{"compound": "Na2Cd3Br8", "space_group": "C2/m", "method": "r²SCAN+rVV10", "maximum phonon frequency [cm⁻¹]": 203, "highest zone-centre LO frequency [cm⁻¹]": 203, "average phonon frequency [cm⁻¹]": 105, "Debye temperature from the mean phonon frequency [K]": 202, "width of the widest forbidden frequency range between phonon bands [cm⁻¹]": 0, "zero-point vibrational energy (ZPVE) [meV/atom]": 19.6}
{"compound": "CaCuScSe3", "space_group": "P2_1/m", "method": "r²SCAN + SOC", "remark": "The undoped crystal's own electrons and holes change the coefficient by 10 μV/K or more up to 10¹⁸ per cm³ at 600 K and up to 10¹⁹ at 900 K, and the second set's often at heavier doping and lower temperature too. Those values, of which some even have their sign reversed, hang on the gap, and on giving electrons and holes the same relaxation time. r2SCAN usually makes a gap too narrow. HSE06 gives these bands a gap of 1.21 eV", "intrinsic electrical conductivity in the most conductive direction divided by the relaxation time at 300 K [×10¹⁸ per Ω m s]": 0.00011, "intrinsic electrical conductivity in the most conductive direction divided by the relaxation time at 600 K [×10¹⁸ per Ω m s]": 0.070, "intrinsic electrical conductivity in the most conductive direction divided by the relaxation time at 900 K [×10¹⁸ per Ω m s]": 0.71, "undoped electrical conductivity over relaxation time along the second principal axis at 300 K [×10¹⁸ per Ω m s]": 4.5e-05, "undoped electrical conductivity over relaxation time along the second principal axis at 600 K [×10¹⁸ per Ω m s]": 0.029, "undoped electrical conductivity over relaxation time along the second principal axis at 900 K [×10¹⁸ per Ω m s]": 0.29}